* Mg4La5Al (P4/mmm), neutral Mg-on-Al antisite, 40-atom cell, from the pure elements: MACE-MPA-0 (machine-learned potential) E_f 0.44 eV
* BiSb2GaSe6, neutral Sb vacancy (5-fold site) in a sheet, 20-atom cell, from the pure elements: HSE06 (remark: doubtful: it includes the strain energy of another functional's geometry) E_f 0.99 eV
* tetragonal BaMg2InGa (I4mm), neutral V_Mg defect, 25-atom cell, μ_i = μ_i(pure element): HSE06 (remark: doubtful: it includes the strain energy of another functional's geometry) E_f 1.58 eV
* La3ScSn12 (P4/mmm), neutral Sn vacancy (site 3 of 5), 32-atom cell, from the pure elements: r2SCAN E_f 0.61 eV